DFT results

[DFT (r2SCAN)] tetragonal Co8Ge [I4/mmm]: E_form = 0.03 eV atom⁻¹
[r2SCAN+U] Cr2MoO5(OH) [Pmn21]: E_form = -2.02 eV atom⁻¹